First-principles data

We ran r2SCAN, for the best-conducting or the mean polarisation on PtSbTe in #198 (remark: above a zero of ε1 at 1.33 eV that is too damped to count) and found that its ħω_p of the lowest plasmon (most conductive polarisation or polarisation average) is 17.94 eV.
When the (010) surface of Hg6Si2O7 in C2/m is calculated with DFT (r2SCAN), the surface energy is 0.41 J m-2.